Within GGA-PBEsol, a neutral Y-on-K antisite defect (YK) in Fr2KYBr6 [Fm-3m] (40-atom supercell, referenced to the pure elements) is found to have a defect formation energy of 2.57 eV.

Within PET-OMat-S (machine-learned potential), a neutral Ta vacancy defect (VTa) in TaRu2Rh [P4/mmm] (32-atom supercell, referenced to the pure elements) is found to have a defect formation energy of 4.41 eV.

A neutral Na vacancy defect (VNa) (16-fold site) in Na2AuSn3 [P63/mmc] (24-atom supercell, referenced to the pure elements) was studied in PBEsol+D3 (remark: doubtful: it includes the strain energy of another functional's geometry), where its defect formation energy equals 1.38 eV.

Within BEEF-vdW, a neutral Pt vacancy defect (VPt) (site 2 of 2) in Ti2Pt2S3Se5 [Pm] (24-atom supercell, referenced to the pure elements) (remark: doubtful: it includes the strain energy of another functional's geometry) is found to have a defect formation energy of 3.21 eV.

Within r2SCAN meta-GGA, a neutral Co-on-Pd antisite defect (CoPd) (next to 4 Co, 2 Ni and 6 Pd) in Co5Pd4Ni3 [Cm] (36-atom supercell, referenced to the pure elements) (remark: doubtful: it includes the strain energy of another functional's geometry) is found to have a defect formation energy of -0.24 eV.

Within DFT-LDA, a neutral O vacancy defect (VO) (site 2 of 5) in Tl2Se2O5 [P1] (27-atom supercell, referenced to the pure elements) (remark: doubtful: it includes the strain energy of another functional's geometry) is found to have a defect formation energy of 2.29 eV.

A neutral Se self-interstitial (Se_i) in Cd4Se3Te [Amm2] (32-atom supercell, referenced to the pure elements) was studied in GGA-PBEsol, where its defect formation energy equals 1.17 eV.

A neutral S interstitial in InGaZnO4 [R3m] (28-atom cell, from the pure elements) was studied in HSE06 hybrid DFT (remark: doubtful: it includes the strain energy of another functional's geometry), where its defect formation energy equals 4.36 eV.